{"compound": "unsupported (100) thin film of polar orthorhombic HfO2 (space group Pmn21) with a thickness of 8 metal-atom layers", "system": "bare slab, Miller indices for a 3.4 × 5.1 × 3.8 Å cell", "method": "r2SCAN+rVV10", "remark": "the same calculation in HSE06 missed its lab check; the k-mesh can miss a band edge", "E_vac − E_VBM(bulk) averaged over both surfaces [eV]": 5.75}
{"compound": "a free-standing (110) film of 10 cation layers cut from rock salt (Fm-3m) MgO", "system": "2×2 cell, with 1 × (O replaced by 2 F) on each face per 50 Å² cell", "method": "r2SCAN+rVV10", "remark": "not checked against measurements; the k-mesh can miss a band edge", "IP (average of both sides) [eV]": 5.78, "mean of the top- and bottom-surface EAs [eV]": 2.57, "calculated electronic band gap (counting any surface states) [eV]": 3.21}